| Crystal | Case | Method | Remark | Result |
|---|---|---|---|---|
| amorphous Sb13Te87 | - | r²SCAN+rVV10 | a learned potential made the glass | Young's modulus E 20.522 GPa; average coordination number 2.415; bond length (mean) 2.880 angstrom; formation energy per atom (E_form) 0.086 eV atom⁻¹ |
| a-Al25Hf12.5O62.5 | P atom occupying an Al site (P_Al), site-averaged | r2SCAN | the same calculation in HSE06 failed its lab check; a learned potential made the glass | transition level ε(2+/+) measured from the VBM 3.56 eV; transition level ε(+/0) measured from the VBM 1.77 eV; transition level ε(0/-) measured from the VBM 4.16 eV; transition level ε(2+/0) measured from the VBM 2.66 eV |
| a-Te37As34Ge29 | - | r²SCAN with HSE06's shift | a learned potential made the glass | optical constant n at 1550 nm 4.273 |
| a-HfO2-SiO2-La2O3 (molar ratio 61.5:28.6:9.9) | - | r²SCAN+rVV10 | a learned potential made the glass; this method failed its lab check; its conductivities tend to be low | κ_AF at 100 K 0.351 W m⁻¹ K⁻¹; κ_AF at 150 K 0.471 W m⁻¹ K⁻¹; κ_AF at 200 K 0.559 W m⁻¹ K⁻¹; κ_AF at 250 K 0.623 W m⁻¹ K⁻¹; κ_AF at 400 K 0.730 W m⁻¹ K⁻¹; κ_AF at 500 K 0.764 W m⁻¹ K⁻¹ |
| a-La2O3-TiO2 (33.3 mol% TiO2, balance La2O3) | - | r²SCAN+rVV10 | a learned potential made the glass; this method failed its lab check; its conductivities tend to be low | κ_AF at 100 K 0.424 W m⁻¹ K⁻¹; κ_AF at 150 K 0.558 W m⁻¹ K⁻¹; κ_AF at 200 K 0.647 W m⁻¹ K⁻¹; κ_AF at 250 K 0.706 W m⁻¹ K⁻¹; κ_AF at 400 K 0.792 W m⁻¹ K⁻¹; κ_AF at 500 K 0.817 W m⁻¹ K⁻¹ |
| a-SnO2-ZrO2-Al2O3-In2O3 (molar ratio 55:28.1:9.9:7) | - | r2SCAN | a learned potential made the glass | static dielectric constant 15.659 |
| amorphous Fe70P21Cr9 | - | r2SCAN | a learned potential made the glass | c_v (harmonic, 100 K) 0.257 J g⁻¹ K⁻¹; c_v (harmonic, 150 K) 0.351 J g⁻¹ K⁻¹; c_v (harmonic, 200 K) 0.401 J g⁻¹ K⁻¹; c_v (harmonic, 250 K) 0.431 J g⁻¹ K⁻¹; c_v (harmonic, 300 K) 0.448 J g⁻¹ K⁻¹; c_v (harmonic, 400 K) 0.467 J g⁻¹ K⁻¹ |
| Fe54Ni18P18B10 metallic glass | - | r2SCAN | a learned potential made the glass; this method failed its lab check | phonon thermal conductivity at room temperature 0.80 W m⁻¹ K⁻¹ |
| a-ZnO-WO3-MgO-Ga2O3 (molar ratio 68.4:18.7:9.3:3.6) | - | r²SCAN+rVV10 | a learned potential made the glass; this method failed its lab check; its conductivities tend to be low | κ_AF at 100 K 0.397 W m⁻¹ K⁻¹; κ_AF at 150 K 0.507 W m⁻¹ K⁻¹; κ_AF at 200 K 0.579 W m⁻¹ K⁻¹; κ_AF at 250 K 0.628 W m⁻¹ K⁻¹; κ_AF at 400 K 0.705 W m⁻¹ K⁻¹; κ_AF at 500 K 0.729 W m⁻¹ K⁻¹ |
| a-(La2O3)0.066(Nb2O5)0.035(B2O3)0.194(SiO2)0.081(MgO)0.624 | - | r²SCAN+rVV10 | a learned potential made the glass; this method failed its lab check; its conductivities tend to be low | κ_AF at 600 K 1.02 W m⁻¹ K⁻¹ |
| a-Al2O3-TiO2-Ta2O5-HfO2 (molar ratio 37.6:40.6:12.8:9) | - | r²SCAN with HSE06's shift | a learned potential made the glass | computed Tauc gap energy E_T 4.330 eV; optical constant n at 633 nm 2.002 |
| a-Nb2O5-TeO2 (molar ratio 55:45) | - | r2SCAN | a learned potential made the glass | static dielectric constant 25.681 |
| Zr65W14Cu12Si9 metallic glass | - | r2SCAN | a learned potential made the glass | Kubo-Greenwood dc resistivity at room temperature 172 uOhm cm |
| amorphous Ge26Te39Se35 | - | r²SCAN+rVV10 | a learned potential made the glass | ρ 4.87 g/cm³ |
| a-N0.5714Si0.4286 | H at an interstitial site (H_i) | HSE06 | this method missed its lab check in oxides; a learned potential made the glass; only 2 of 12 sites gave a value | σ[ε_vert(0→+1) − E_VBM] over sites 0.09 eV |
| amorphous Si58Al42 oxynitride with 41% N | - | r²SCAN with HSE06's shift | a learned potential made the glass | computed Tauc gap energy E_T 5.266 eV; optical constant n at 633 nm 1.769 |